compound & space group & theory & stiffness matrix element C44 [GPa] & Poisson's ratio ν_H in the Hill approximation & isotropic aggregate V_P [km s⁻¹] & polycrystalline shear wave velocity [km s⁻¹] & Debye temperature derived from elastic moduli [K] \\
\hline
Pt2CuAg & P4/mmm & MACE-MPA-0 (machine-learned potential) & 64.09 & 0.354 & 3.801 & 1.807 & 244.0 \\